Computed values

Compound & System & Functional & Remark & Result \\
\hline
breaking of the silicon-silicon bond in Si(SiH3)2(OH)-SiH3 (a molecular model of silicon) by liquid water & associative reaction in pure water with 4 more waters included explicitly & PBE0-D3(BJ)/SMD//B3LYP-D4 & this method missed its lab check & ΔG of the reactant complex vs. separated reactants (25 °C) 14.6 kJ/mol; Gibbs activation energy ΔG‡ of TS1 measured from the separate reactants (2 H transfers with formation of the Si-O bond, 25 °C) 88.4 kJ/mol; free energy of intermediate 1 (adduct) at 25 °C with respect to the separated reactants 86.9 kJ/mol; second-intermediate free energy referenced to the free reactants (adduct, 25 °C) 98.2 kJ/mol; Gibbs energy of the third transition state relative to the separated reactants (Si-Si breaks and H transfer, 25 °C) 101.7 kJ/mol; Gibbs energy at 25 °C of the third reaction intermediate (bond broken, new group bonded to the center) minus that of the separated reactants 91.7 kJ/mol \\
OH⁻ attack on a Si(OH)2F-OSiH3 cluster representing SiO2 with Si–O bond rupture in aqueous medium & microsolvated by 3 extra waters, 1 mol/L etchant, associative route & ωB97M-V/SMD//B3LYP-D4 & this method missed its lab check & ΔG of the reactant complex vs. separated reactants (25 °C) -27.0 kJ/mol; Gibbs activation energy ΔG‡ of TS1 measured from the separate reactants (2 H transfers with formation of the Si-O bond, 25 °C) 26.9 kJ/mol; ΔG(separated reactants → intermediate adduct) at 25 °C -29.3 kJ/mol; Gibbs energy of the Si–O cleavage transition state (TS2) at 25 °C measured from the reactants at infinite separation 4.4 kJ/mol; product-complex free energy at 25 °C, referenced to the free reactants -22.6 kJ/mol \\
Si–Si bond scission by HF2⁻ in water for the silicon model cluster Si(SiH3)2(OH)–SiH3 & microsolvated by 3 extra waters, 1 mol/L etchant, associative route & r2SCAN-D4/SMD//B3LYP-D4 & this method missed its lab check & ΔG of the reactant complex vs. separated reactants (25 °C) 12.3 kJ/mol; free energy of the Si–F bond-forming transition state TS1 relative to the isolated reactants at 25 °C 53.7 kJ/mol; free energy of intermediate 1 (adduct) at 25 °C with respect to the separated reactants 44.3 kJ/mol; ΔG(IM2) relative to isolated reactants (bond cleaved, new group on central atom, T = 25 °C) 60.4 kJ/mol; G(TS3, 2 H transfers) − ΣG(isolated reactants) at 25 °C 61.4 kJ/mol; product-complex free energy at 25 °C, referenced to the free reactants -77.9 kJ/mol \\
Ga-O bond cleavage by HF in aqueous solution in Ga(OH)2(H2O)-OIn(OH)2(H2O) (a cluster model for In, Ga, Zn or Sn oxides such as IGZO or ITO) & with 3 extra explicit water molecules and 1 M etchant, route where the new group first attaches to the metal & r2SCAN-D4/SMD//B3LYP-D4 & this method missed its lab check; includes the metal's uptake of water; the metal may hold too few waters; forms with a further bridge, which can be much lower, were left out & ΔG of the reactant complex vs. separated reactants (25 °C) -77.6 kJ/mol; free energy of the Ga–F bond-forming transition state TS1 relative to the isolated reactants at 25 °C -50.0 kJ/mol; ΔG(INT) relative to isolated reactants (bond unbroken, new metal-bound group other than H₂O, T = 25 °C) -76.4 kJ/mol; Gibbs energy of the Ga–O cleavage transition state (TS2) at 25 °C measured from the reactants at infinite separation -47.7 kJ/mol; product-complex free energy at 25 °C, referenced to the free reactants -58.2 kJ/mol \\
the aqueous cleavage of the Si-Si bond of SiH2(SiH3)-SiH3 (a cluster model of silicon) by HCl & 3 further explicit waters, etchant at 1 mol/L, its parts already together, direct path with no adduct & ωB97M-V/SMD//B3LYP-D4 & this method missed its lab check & ΔG of the reactant complex vs. separated reactants (25 °C) 28.9 kJ/mol; Gibbs energy of the transition state relative to the separated reactants (Si-Cl forms, Si-Si breaks and H transfer, 25 °C) 126.4 kJ/mol; product-complex free energy at 25 °C, referenced to the free reactants -34.8 kJ/mol \\
aqueous HO2⁻ oxidation of the Si–Ge bond in SiGe below its native oxide (modeled by the cluster Si(OSiH3)3-GeH3) & with 3 extra water molecules treated explicitly, 1 mol L⁻¹ etchant, oxidation via a multistep mechanism & ωB97M-V/SMD//B3LYP-D4 & this method missed its lab check & ΔG of the reactant complex vs. separated reactants (25 °C) 23.8 kJ/mol; ΔG(separated reactants → intermediate adduct) at 25 °C -9.4 kJ/mol; free energy of the second transition state (formation of the Ge-O bond, cleavage of the Si-Ge and O-O bonds and hydrogen transfer) with respect to the isolated reactants at 25 °C 30.6 kJ/mol; product-complex free energy at 25 °C, referenced to the free reactants -474.7 kJ/mol \\
the aqueous cleavage of the Si-O bond of Si(OH)3-OPO(OH)2 (a cluster model of phosphosilicate glass) by H3PO4 & 3 further explicit waters, etchant at 1 mol/L, associative path & r2SCAN-D4/SMD//B3LYP-D4 & this method missed its lab check & ΔG of the reactant complex vs. separated reactants (25 °C) -20.9 kJ/mol; free energy of the Si–O bond-forming transition state TS1 relative to the isolated reactants at 25 °C 9.5 kJ/mol; ΔG(separated reactants → intermediate adduct) at 25 °C 4.3 kJ/mol; Gibbs energy of the Si–O cleavage transition state (TS2) at 25 °C measured from the reactants at infinite separation 12.2 kJ/mol; product-complex free energy at 25 °C, referenced to the free reactants -15.6 kJ/mol \\
the aqueous cleavage of the Si-Si bond of SiH(SiH3)(OH)-SiH3 (a cluster model of silicon) by H3PO4 & 3 further explicit waters, etchant at 1 mol/L, direct path with no adduct & ωB97M-V/C-PCM//B3LYP-D4 & this method missed its lab check & ΔG of the reactant complex vs. separated reactants (25 °C) 29.0 kJ/mol; transition-state free energy relative to infinitely separated reactants at 25 °C (Si–O bond forms as Si–Si bond breaks, with 2 H transfers) 112.9 kJ/mol; product-complex free energy at 25 °C, referenced to the free reactants -76.1 kJ/mol \\
H3PO4 attack on a Si(NH2)3-NHCH3 cluster representing SiCN with Si–N bond rupture in aqueous medium & microsolvated by 3 extra waters, 1 mol/L etchant, associative route & ωB97M-V/C-PCM//B3LYP-D4 & this method missed its lab check & ΔG of the reactant complex vs. separated reactants (25 °C) -23.3 kJ/mol; relative Gibbs energy of TS1 (Si-O bond forming and H transfer, 25 °C, separated reactants taken as zero) 7.0 kJ/mol; free energy of intermediate 1 (adduct) at 25 °C with respect to the separated reactants -80.9 kJ/mol; Gibbs energy ΔG of transition state 2 (transfer of hydrogen) relative to the infinitely separated reactants at 25 °C -44.0 kJ/mol; second-intermediate free energy referenced to the free reactants (adduct, 25 °C) -51.3 kJ/mol; Gibbs energy ΔG of transition state 3 (silicon–oxygen bond formation) at 25 °C with respect to the reactants at infinite separation -28.1 kJ/mol \\
aqueous cleavage of the Hf-O bond of Hf(OH)3-OTi(OH)3 (a cluster model of doped or mixed HfO2) by HF with H3O⁺ & 3 more waters included explicitly, 1 mol dm⁻³ etchant with its components already associated, metal first takes up the new ligand & ωB97M-V/SMD//B3LYP-D4 & this method missed its lab check; includes the metal's uptake of water; the metal may hold too few waters; forms with a further bridge, which can be much lower, were left out & ΔG of the reactant complex vs. separated reactants (25 °C) -97.3 kJ/mol; free energy of the Hf–F bond-forming transition state TS1 relative to the isolated reactants at 25 °C -57.0 kJ/mol; G(first intermediate) − G(separated reactants) at 25 °C (intermediate with the bond intact and a new non-water group on the metal) -132.7 kJ/mol; Gibbs free energy of the second intermediate (bond intact, new non-water ligand on the metal) relative to the separated reactants at 25 °C -87.0 kJ/mol; product-complex free energy at 25 °C, referenced to the free reactants -92.8 kJ/mol \\
aqueous-phase oxidation of SiH2(GeH3)-GeH3 (a model cluster for SiGe) with H2O2 at the Si-Ge bond & with 3 extra water molecules treated explicitly, 1 mol L⁻¹ etchant, oxidation via a multistep mechanism & PBE0-D3(BJ)/SMD//B3LYP-D4 & this method missed its lab check & ΔG of the reactant complex vs. separated reactants (25 °C) 29.3 kJ/mol; ΔG(separated reactants → intermediate adduct) at 25 °C 99.6 kJ/mol; free energy of the second transition state (formation of the Ge-O bond, cleavage of the Si-Ge and O-O bonds and hydrogen transfer) with respect to the isolated reactants at 25 °C 115.1 kJ/mol; product-complex free energy at 25 °C, referenced to the free reactants -374.8 kJ/mol \\
Si–Si bond rupture in aqueous medium with NH3 as the etching species (silicon represented by the cluster Si(OH)3–SiH3) & microsolvated by 3 extra waters, 1 mol/L etchant, associative route & DLPNO-CCSD(T)/CBS//B3LYP-D4 plus ωB97M-V/SMD solvation & this method missed its lab check & ΔG of the reactant complex vs. separated reactants (25 °C) 13.3 kJ/mol; free energy of the Si–N bond-forming transition state TS1 relative to the isolated reactants at 25 °C 53.3 kJ/mol; free energy of intermediate 1 (adduct) at 25 °C with respect to the separated reactants 49.3 kJ/mol; free energy of the Si–Si cleavage transition state TS2 at 25 °C relative to the reactants at infinite separation 107.5 kJ/mol; ΔG(IM2) relative to isolated reactants (bond cleaved, new group on central atom, T = 25 °C) 85.3 kJ/mol; ΔG(separated reactants → H-transfer TS3) at 25 °C 87.7 kJ/mol \\